r²SCAN+rVV10 shifted to the HSE06 gap run on Ag2RuCl6 [P-1] finished: n_∞ = 2.60, electronic contribution to the dielectric constant = 6.74, refractive index at a wavelength of 589 nm = 3.03, double refraction at long wavelengths = 0.080, Δn(589 nm) = 1.578, absorption threshold for vertical transitions at α = 1 μm⁻¹ = 1.38 eV